Q: What does HSE give for a (101) slab of intermetallic CoAu5 (about 11 Å thick ({331} on the underlying cubic axes), with Ag for the outermost Au)?
A: The magnetization M is 0.37 μ_B/atom.

Task: estimate the MACE-MPA-0 (machine-learned potential) result for intermetallic Sc3Cu [Pnma, No. 62].
Answer: V/N 20.8 Å^3/atom

Task: estimate the r²SCAN result for the Zn_Fe defect in Ba3Fe2SnO9 (barium iron tin oxide) [P4/mmm, No. 123] (1 in 4).
Answer: density of states within about 0.4 eV of the Fermi energy 0.185 states/eV per atom, net μ_spin per cell 10.13 Bohr magnetons and maximum atom-resolved spin moment 2.983 Bohr magnetons

Task: estimate the GGA-PBEsol result for Pt2In3Ga [Pn-3m].
Answer: enthalpy of mixing ΔH_mix from the Fm-3m end members PtIn2 and PtGa2 38.49 meV per atom

Q: What does HSE06+D3 give for Bi2Sb4Se9 [P-1, No. 2]?
A: The ρ is 6.412 g cm⁻³, the mean nearest-neighbor separation is 2.804 Å, the lattice parameter a is 7.024 Å, the unit-cell parameter b is 7.026 Å, the unit-cell parameter c is 10.07 Å and the mean bond length at the Bi site for 6-fold coordination is 2.942 Å.

Task: estimate the PET-OMat-S+D3(BJ) (machine-learned potential) result for Be3Se2S [C2/m].
Answer: enthalpy of formation -0.80 eV per atom

Task: estimate the rVV10 result for a (110)-oriented surface of intermetallic Ba5Ga [P4/mmm, No. 123] (11.7 Å film).
Answer: density of states within about 0.2 eV of the Fermi energy 1.662 states/eV per atom

Q: What does GGA-PBEsol give for Zr2Pt2GeSi [R3m, No. 160]?
A: The Hill-averaged shear modulus G_H is 66.30 GPa, the isotropic Young's modulus in the Voigt–Reuss–Hill (VRH) scheme is 175.2 GPa, the elastic stiffness constant C11 is 259.0 GPa, the elastic stiffness constant C12 is 120.2 GPa, the elastic stiffness constant C13 is 110.7 GPa and the elastic stiffness constant C33 is 269.0 GPa.

Task: estimate the v2-sregTM result for an atomically thin sheet of Ag2BrCl3 [Pm, No. 6] (2 layers) (remark: doubtful).
Answer: E_vac − E_F 6.87 eV

Task: estimate the r²SCAN result for intermetallic Zr3RuRh2 [P4/mmm, No. 123].
Answer: lattice parameter a 3.254 Å and unit-cell parameter c 9.932 Å

Q: What does GGA-PBEsol give for a sheet of RuTlOCl4?
A: The density of states within about 0.4 eV of the Fermi energy is 0.435 states/eV per atom.

Task: estimate the HSE result for the (110) surface of Hf3RuPd2 [P4/mmm] (4.5 Å film).
Answer: calculated bandgap 0.00 eV

Task: estimate the r²SCAN result for the Cu_Hg defect (next to 2 Se and 2 Te) in Cd3Hg2Se4Te [P1, No. 1] (1 in 6).
Answer: substitution energy 0.48 eV

Q: What does r²SCAN give for the Se_Te defect (3-fold site) in Sb4Te3 [R-3m, No. 166] (1 in 12)?
A: The lattice parameter a is 4.298 Å, the average bond length at the dopant site (3 nearest neighbors) is 2.822 Å and the relative change in volume per atom is -0.774 %.

Q: What does TASK give for Zn3Cd5SeTe7 [Pmm2] (remark: doubtful)?
A: The extinction coefficient k at 589 nm is 0.030, the n(193 nm) is 1.875 and the extinction coefficient k at 193 nm is 1.880.

Q: What does mBEEF give for Mn3Al8CdSi (manganese aluminum cadmium silicide) [Cm, No. 8] (far pair) (remark: doubtful: the moment doesn't fit the electron count, so bands are partly filled on this k-mesh)?
A: The net μ_spin per cell is 10.61 Bohr magnetons and the maximum atom-resolved spin moment is 2.148 Bohr magnetons.